trigonal MoVS4 [P-3m1]
functional: MACE-MPA-0 (machine-learned potential)
remark: doubtful: it includes the strain energy of another functional's geometry
ΔHf: -0.83 eV/atom

monoclinic SnSSe [P2/m]
functional: optB88-vdW
ΔHf: -0.36 eV/atom

monoclinic WNb3C2N2 [Pm]
functional: LAK
remark: doubtful: it includes the strain energy of another functional's geometry
ΔHf: -0.68 eV/atom

Na2PrTe2F [Cmmm]
functional: SevenNet-0 (machine-learned potential)
ΔHf: -1.68 eV/atom

trigonal AuCu9Sn2 [P3m1]
functional: SevenNet-l3i5 (machine-learned potential)
ΔHf: 0.22 eV/atom

trigonal InAl7N8 [P3m1]
functional: LAK
remark: doubtful: it includes the strain energy of another functional's geometry
ΔHf: -1.37 eV/atom

WHfS2Te2 [P-6m2]
functional: rev-vdW-DF2
ΔHf: -0.79 eV/atom

hexagonal AgBSi [P63/mmc]
functional: PBEsol
ΔHf: 0.39 eV/atom

monoclinic In2GeSiO7 [Cm]
functional: PBEsol
ΔHf: -1.97 eV/atom

trigonal Au2ClI [P3m1]
functional: PBEsol
ΔHf: 0.09 eV/atom

hexagonal ReAsBr [P-6m2]
functional: rVV10
ΔHf: 0.34 eV/atom

tetragonal SrZnSn2O6 [P4/mmm]
functional: SevenNet-0 (machine-learned potential)
ΔHf: -1.55 eV/atom

triclinic NaTl2CoF6 [P-1]
functional: PBE+U
ΔHf: -2.36 eV/atom

Ni2Mo [P63/mmc]
functional: RPBE
remark: doubtful: it includes the strain energy of another functional's geometry
ΔHf: 0.01 eV/atom

Sn2S2SeTe [P3m1], P3m1 order with 20% unlike pairs
functional: PBE+D3(BJ)
ΔHf: -0.34 eV/atom

rhombohedral In2TeSe [R3m]
functional: PBE+D3(BJ)
ΔHf: -0.36 eV/atom

B2NP [P3m1]
functional: PBEsol
ΔHf: -0.34 eV/atom

tetragonal LaGeSn [I-4m2]
functional: PBEsol
remark: doubtful: it includes the strain energy of another functional's geometry
ΔHf: -0.62 eV/atom

9R-BaMnO3
functional: PBEsol
remark: not the ground state
ΔHf: -2.39 eV/atom

tetragonal AlSi2TaO8 [I-4m2]
functional: LDA
ΔHf: -3.16 eV/atom

rhombohedral Sc2CN [R-3m]
functional: r2SCAN
ΔHf: -1.23 eV/atom

EuInAlO4 [C2]
functional: PBE+U
ΔHf: -2.75 eV/atom

trigonal MoZr2N3 [P-3m1]
functional: PET-MAD-S 1.6 (machine-learned potential)
ΔHf: -1.39 eV/atom

tetragonal NaAgLu2O4 [I-4m2]
functional: RPBE
remark: doubtful: it includes the strain energy of another functional's geometry
ΔHf: -2.21 eV/atom

tetragonal Ag2Mg2CS [P4mm]
functional: PBEsol
ΔHf: 0.14 eV/atom

tetragonal Cd4MgSe5 [I-4m2]
functional: r2SCAN
ΔHf: -0.89 eV/atom

orthorhombic Mg2GeZnO4 [Amm2]
functional: LDA
remark: doubtful: it includes the strain energy of another functional's geometry
ΔHf: -1.99 eV/atom

monoclinic WMo3S4Se4 [Pm]
functional: vdW-DF-cx
remark: doubtful: it includes the strain energy of another functional's geometry
ΔHf: -0.89 eV/atom

tetragonal NaBiPb2O6 [P4mm]
functional: SevenNet-0 (machine-learned potential)
ΔHf: -1.03 eV/atom

tetragonal Cd2GaNbO6 [P4/mmm]
functional: PBE
ΔHf: -1.64 eV/atom

MgCo2Sn2S2 [C2/m]
functional: PET-OMat-S (machine-learned potential)
ΔHf: -0.24 eV/atom

orthorhombic CoIr2Si6 [Immm]
functional: PET-OMat-S (machine-learned potential)
ΔHf: -0.47 eV/atom